With r2SCAN meta-GGA, we obtain for CaPd2Sb in Pnma an E_form of -0.84 eV atom⁻¹.

Calculations on CePdIn intermetallic in P-62m with r2SCAN meta-GGA yield an E_form of -0.83 eV atom⁻¹.

With r2SCAN meta-GGA, we obtain for Zr₂CrZn intermetallic in P4/mmm an E_form of -0.06 eV atom⁻¹.

With r2SCAN meta-GGA, we obtain for Ca₄Al₃Si (calcium aluminum silicide) in Pmm2 an E_form of -0.35 eV atom⁻¹.